First-principles data

Calculations on a RbNaHg₂Br₆(11-20) slab in R-3, rhombohedral (14.2 Å thick film) with DFT-r2SCAN (remark: doubtful: it includes the strain energy of another functional's geometry) yield an E_surf of 0.09 J/m^2. Calculations on a RuRh₃(100) slab in I4/mmm, tetragonal (9.4 Å thick film) with DFT-HSE06 (remark: doubtful: it includes the strain energy of another functional's geometry) yield an E_surf of 2.90 J/m^2. Calculations on the (100) surface of Mg2HfO4 in C2/m (21.1 Å film) with rev-vdW-DF2 (remark: doubtful: it includes the strain energy of another functional's geometry) yield an E_surf of 0.86 J/m^2. Calculations on a V₅Pd₇(100) slab in C2/m, monoclinic (4.1 Å thick film) with DFT-PBEsol (remark: doubtful) yield an E_surf of 2.36 J/m^2.